Simulation summary

Task: estimate the r2SCAN+SOC result for a substitutional Ag impurity at the Cu site (site 3 of 4) in MgY$_3$Cu$_8$ (space group Cm) (1 in every 24 substituted).
Answer: density of states within about 0.4 eV of the Fermi level 0.560 states/eV per atom

Q: What does PET-OMat-S (machine-learned potential) give for the neutral Te self-interstitial in Zr$_3$TaSe$_7$Te (space group Cm) (36-atom supercell, referenced to the pure elements) (remark: doubtful: it includes the strain energy of another functional's geometry)?
A: The defect formation energy is 2.81 eV.